DFT results

r²SCAN predicts that the (101) surface of L10 FeNi (remark: on (101), next to Fe and Ni) has an E$_{FS}$(H$_{2}$ dissociation, adjacent fragments, r²SCAN) of -1.24 eV.
r²SCAN predicts that the (100) surface of Ti5TaC3 (C2/m) (remark: on the Ti4Ta2C3 side of (100), next to Ta and Ti) has an E$_{FS}$(H$_{2}$ dissociation, adjacent fragments, r²SCAN) of -1.95 eV.
r²SCAN gives the (201) surface of Sc$_{2}$TaCo$_{5}$B$_{2}$ (P4/mbm, tetragonal) (remark: on the TaCo2 side of (201), next to Co, Sc and Ta) an E$_{FS}$(H$_{2}$ dissociation, adjacent fragments, r²SCAN) of -1.79 eV.
r²SCAN predicts that the (105) surface of LaPtSn$_{2}$ (Immm, orthorhombic) (remark: on (105), next to La and Sn) has an E$_{FS}$(H$_{2}$ dissociation, adjacent fragments, r²SCAN) of -0.10 eV.